NaAlGe2P4 (No. 7)
functional: DFT (r2SCAN)
energy of formation: -0.2 eV per atom

Ho3Pt2 (No. 127)
functional: DFT (r2SCAN)
energy of formation: -1.2 eV per atom

strontium hexafluorogermanate (No. 148)
functional: G0W0@r2SCAN (with r2SCAN's spin-orbit coupling added)
computed least direct gap by G0W0 with spin-orbit coupling: 11.63 eV
computed excess of the least direct gap over the band gap by G0W0 with spin-orbit coupling: 0.16 eV

MgPtMoO6 (P-421m)
functional: hybrid DFT (HSE06)
computed band gap: 2.0 eV